Calculated properties

formula & symmetry & system & method & remark & result & measured \\
\hline
GaAlN2 & P4/mmm & -1.2% biaxial strain in the (001) plane & HSE06@PBE & - & calculated band gap 2.4 eV & - \\
MgLi & Cmme & 2 + 2 superlattice & DFT-PBEsol & - & volume 20 Å³/atom & - \\
Mg$_{4}$Te$_{3}$Se & Cm & - & DFT-PBEsol & - & density 3.691 g/cm³; mean distance to the nearest neighbour 2.684 Å; lattice constant a 16.44 Å; lattice constant b 4.484 Å; lattice constant c 7.736 Å; β of the conventional cell 118.1 ° & - \\
CuAgIrRh & P3m1 & - & DFT-PBEsol & without LO-TO splitting & highest zone-center phonon frequency 243 cm-1 & - \\
B2 RuSi & - & - & DFT-PBE & - & density of states within about 0.4 eV of the Fermi level 0.152 states/eV per atom & - \\
CsCl-type ZnY & - & - & DFT-PBEsol & - & lattice constant a 3.520 Å; density 5.875 g/cm³; mean distance to the nearest neighbour 3.048 Å & a = 3.577 Å (CsCl type, 298 K) \\
antifluorite Na$_{2}$Se & - & -0.5% biaxial strain in the (111) plane & PET-OMAD-S (machine-learned potential) & - & mean lattice thermal conductivity at 300 K 3.569 W/(m K); lattice thermal conductivity across the c axis at 300 K 3.577 W/(m K); lattice thermal conductivity along the c axis at 300 K 3.553 W/(m K); mean lattice thermal conductivity at 300 K with a single isotope of each element 3.601 W/(m K) & - \\
KCs$_{3}$H$_{4}$ & Pm-3m & - & PET-OMAD-S (machine-learned potential) & - & shear modulus (Hill average) 7.82 GPa; Young's modulus (Hill average) 19.49 GPa; highest zone-centre vibration of the computed cell 641.4 cm⁻¹; Poisson's ratio (Hill average) 0.246; longitudinal speed of sound in a polycrystal 2.700 km/s; transverse speed of sound in a polycrystal 1.566 km/s & - \\